Simulation summary

Mg2SnSiP4 (I-4) / PBEsol / volume 22.7 Å³/atom
CoAsO4 (Pnc2), Ge substituting for As, 1 in 4 / r2SCAN / net spin moment of the cell 1 μB / largest spin moment on one atom 0.385 μB